Computed values

According to r²SCAN with HSE06 band edges, a ZrCr2/3C-SiC(110) stack (remark: this method failed its lab check) has a φBn of 0.23 eV and a φBp of 2.00 eV.
At the r²SCAN with HSE06 band edges level, a Lu/InAs(110) stack (remark: this method failed a lab check: a barrier's change between two contacts on one III–V crystal; this method failed a lab check: a barrier's change between two nitrides or other such compounds on Si or Ge) shows a φBn of -0.39 eV and a φBp of 0.64 eV.
At the r²SCAN+rVV10 with HSE06 band edges level, an YSi(010) [Cmcm] contact to ZnCl2(010) [Pna21] (remark: this method failed a lab check: a barrier's change between two metals on one substrate) shows a φBn of 1.22 eV and a φBp of 4.34 eV.
According to r²SCAN with HSE06 band edges, a TaN/GaN(000-1) stack (remark: this method failed its lab check) has a φBn of 0.66 eV and a φBp of 2.49 eV. As measured, TaN on GaN has a Schottky barrier for electrons of 0.7 eV (approximate value).
At the r²SCAN with hybrid band edges level, amorphous Ta0.7Y0.3O2.2 on SiGe (remark: a learned potential made the glass; this method failed its lab check) shows a conduction-band offset (insulator minus the semiconductor) of 1.37 eV and a valence-band offset (semiconductor minus the insulator) of 3.604 eV.
According to r²SCAN with HSE06 band edges, a ScB12/4H-SiC(0001) stack (remark: this method failed its lab check) has a φBn of 0.71 eV and a φBp of 2.42 eV.
According to r²SCAN+rVV10 with HSE06 band edges, a NiSi(011) [Pnma] contact to Na2S(111) [Fm-3m] (remark: this method failed a lab check: a barrier's change between two metals on one substrate) has a φBn of 1.11 eV and a φBp of 2.48 eV.
According to r²SCAN+rVV10 with HSE06 band edges, the Cd(0001)–LiCl(001) interface has a φBn of 3.55 eV.
At the r²SCAN+rVV10 with HSE06 band edges level, a FeNi3(111) [Pm-3m] contact to AlTaO4(010) [Pbcn] (remark: this method failed a lab check: a barrier's change between two metals on one substrate) shows a φBn of 1.32 eV and a φBp of 3.66 eV.
At the r²SCAN+rVV10 with HSE06 band edges level, P21212 Pd7Se4(010) on F-43m AlP(100) (remark: this method failed a lab check: a barrier's change between two metals on one substrate) shows a φBn of 1.18 eV and a φBp of 1.08 eV.
At the r²SCAN with HSE06 band edges level, ReO3 on β-Ga2O3(100) (remark: this method failed its lab check) shows a φBn of 3.17 eV and a φBp of 1.01 eV.
According to r²SCAN+rVV10 with HSE06 band edges, a MoTe2(001) [P21/m] contact to TiS2(0001) [P-3m1] (remark: this method failed a lab check: a barrier's change between two metals on one substrate) has a φBn of 0.31 eV and a φBp of 0.30 eV.
At the r²SCAN with HSE06 band edges level, a ZrRuSi/O-terminated diamond(100) stack (remark: this method failed its lab check) shows a φBn of 3.59 eV and a φBp of 1.71 eV.
According to r²SCAN with HSE06 band edges, a PdZn/GaN(0001) stack (remark: this method failed its lab check) has a φBn of 1.41 eV and a φBp of 1.74 eV.
At the r²SCAN+rVV10 with HSE06 band edges level, the Zn(0001)–ML MoSe2 interface (remark: this method failed a lab check: a barrier's change between two contacts, against spectra) shows a φBn of 0.61 eV and a φBp of 1.195 eV.
According to r²SCAN+rVV10 with HSE06 band edges, a ZrTe(10-11) [P-6m2] contact to LaYO3(110) [Pnma] (remark: this method failed a lab check: a barrier's change between two metals on one substrate) has a φBn of 2.09 eV and a φBp of 4.26 eV.